compound	system	method	remark	result
P21/c HfO2 with 6.25% of the cations replaced by Ti	lattice-matched to the polar phase's (001) plane under +1% biaxial strain, own minimum-energy orientation, cation disorder from a single Hf30Ti2O64 SQS	r2SCAN+rVV10	-	ECN of Ti 5.8; mean bond distance of Ti to its bonded neighbours 2.020 Å; ECN of Hf 6.8; mean bond distance of Hf to its bonded neighbours 2.132 Å; ECN of O 3.4; mean bond distance of O to its bonded neighbours 2.126 Å
monoclinic (P21/c) ZrO2 with Ti on 6.25% of the cation sites	clamped to the polar phase's (111) plane at 0% biaxial strain, in its own lowest orientation, one quasi-random Zr30Ti2O64 cell	r2SCAN+rVV10	the monoclinic phase is strongly distorted	ECN of Ti 5.2; mean bond distance of Ti to its bonded neighbours 1.960 Å; ECN of Zr 6.2; mean bond distance of Zr to its bonded neighbours 2.127 Å; ECN of O 3.1; mean bond distance of O to its bonded neighbours 2.117 Å